## 4H-polytype SiC(0001) with every topmost Si atom bearing one OH, ordered monolayer of the aminosilane C11H19NSi (O-H* + R-SiMe2(NMe2) → O-SiMe2R* + HNMe2, R = benzyl), coverage 2.44 molecules nm⁻², 1 per surface cell
BEEF-vdW on rev-vdW-DF2 geometries results
remark: this kind of calculation missed its lab check; on the hexagonally stacked one of this polytype's two terraces; such changes were mostly too negative; the uncoated slab has two close forms, which differ in work function
change in work function on coating (the step in the vacuum level, with no band bending): 0.21 eV

## pristine (110) facet of W, ordered monolayer of the carboxylic acid C12H22O2 (R-COOH → RCOO* + ½ H2, R = undec-10-enyl), coverage 4.72 molecules nm⁻², 1 per surface cell
rev-vdW-DF2 results
remark: this kind of calculation missed its lab check; such changes were mostly too negative; a carboxylate has bent over, and binds through its carbon too
change in work function on coating: -0.81 eV

## unfunctionalized TiN(100), ordered monolayer of the phosphonic acid C11H26NO3P (R-PO(OH)2 → RPO3H* + ½ H2, R = 11-aminoundecyl), coverage 4.48 molecules nm⁻², 2 per surface cell
r2SCAN+rVV10 on rev-vdW-DF2 geometries results
remark: this kind of calculation missed its lab check; such changes were mostly too negative
change in work function on coating: 0.41 eV

## pristine (111) facet of Al, ordered monolayer of the carboxylic acid C13H26O2 (R-COOH → RCOO* + ½ H2, R = dodecyl), coverage 4.15 molecules nm⁻², 2 per surface cell
r2SCAN+rVV10 on rev-vdW-DF2 geometries results
remark: this kind of calculation missed its lab check; such changes were mostly too negative; a thicker slab binds a little more weakly
change in work function on coating: -1.72 eV